crystal	system	functional	Si–Si distance for the bond formed in the reaction, in the product [angstrom]	Cl-Si internuclear distance across the new bond in the optimized product structure [angstrom]
otherwise hydrogen-covered silicon (001)-(2×1) surface	reaction SiH3Cl(g) → SiH3* + Cl* (dissociative adsorption) at the two atoms of one dimer (bare Si and bare Si), 2.36 nm² slab cell	r2SCAN+rVV10	2.34	2.09